Simulation summary

r²SCAN run on tetragonal SrTiO3 (I4/mcm), vacancy of Ti, net spin 1 μB at charge -1 and 0 μB at charge -2, in a metastable form at charge -1 (remark: one charge is never the lowest (negative U); one charge would lose its carrier to a band; depends on the cell's size; may include a distortion of the host itself; such values missed their lab check) finished: effective phonon energy ħΩ in charge state -1, along the -1/-2 configuration coordinate = 25 meV, lattice relaxation energy in charge state -2, starting from the relaxed structure of charge state -1 = 1.34 eV, HR factor, q = -2, starting at the q = -1 geometry = 33, effective phonon energy ħΩ in charge state -2, along the -1/-2 configuration coordinate = 35 meV, PL band width W(0 K) for electron capture by the -1 state = 0.64 eV
HSE run on orthorhombic HfO2 (Pca21, orthorhombic), scandium-for-hafnium substitution (Sc_Hf), total magnetization (μB): 1 for q = 0, 0 for q = -1 (remark: the same atoms are lower as another defect; such values missed their lab check) finished: effective phonon energy ħΩ in charge state 0, along the 0/-1 configuration coordinate = 28 meV, lattice relaxation energy in charge state -1, starting from the relaxed structure of charge state 0 = 1.29 eV, HR factor, q = -1, starting at the q = 0 geometry = 35, effective phonon energy ħΩ in charge state -1, along the 0/-1 configuration coordinate = 32 meV, PL band width W(0 K) for electron capture by the 0 state = 0.55 eV
r²SCAN run on ZnO, ruthenium-for-zinc substitution (Ru_Zn), total magnetization (μB): 4 for q = +2, 5 for q = +1, metastable minimum for q = +2 (remark: one vibration describes it poorly; such values missed their lab check) finished: effective phonon energy ħΩ in charge state +2, along the +2/+1 configuration coordinate = 38 meV, effective phonon energy ħΩ in charge state +1, along the +2/+1 configuration coordinate = 37 meV
r²SCAN run on monoclinic Ga2O3, zirconium–vacancy defect pair (Zr_Ga–V_O), CN(Ga site) = 6 O at 2.00 Å on average, CN(O site) = 3 Ga at 1.87 Å on average, total moment 1 μ_B in the +2 charge state and 0 μ_B in the +1 charge state, using the metastable structure of the +2 charge state (remark: one charge is never the lowest (negative U); the pair isn't bound at some charges; such values missed their lab check) finished: effective phonon energy ħΩ in charge state +2, along the +2/+1 configuration coordinate = 22 meV, lattice relaxation energy in charge state +1, starting from the relaxed structure of charge state +2 = 1.34 eV, HR factor, q = +1, starting at the q = +2 geometry = 40, effective phonon energy ħΩ in charge state +1, along the +2/+1 configuration coordinate = 29 meV, PL band width W(0 K) for electron capture by the +2 state = 0.52 eV